Calculated properties

HSE06 predicts that Hf9TiSnO21 (P-1) has a calculated minimum vertical gap between the valence and conduction bands of 2.69 eV.